| compound | space group | system | theory | remark | volume [Å^3/atom] |
|---|---|---|---|---|---|
| La3LuCo4Sn2 | Amm2 | at 3 GPa | BEEF-vdW | doubtful | 20.9 |
| SnMnS3 | P21/m | - | GGA-PBEsol | - | 20.4 |
| WMo<sub>6</sub> intermetallic | I4/mmm | - | GGA-PBEsol | - | 15.4 |
| Y2CoRu2 | Immm | - | GGA-PBEsol | - | 18.7 |